single Pt adatom on W(110) with both in-plane lattice constants reduced by 3%
functional: r2SCAN+rVV10
closest W separation at the diffusion saddle point (lowest-barrier hop): 2.47 Å
elevation above the unadsorbed surface's outermost atom at the activated state of the easiest hop: 2.06 Å
Bader charge at the transition state of the lowest-barrier hop: -0.72 e
magnitude of the adatom's Hirshfeld spin moment at the transition state of the lowest-barrier hop: 0.00 μB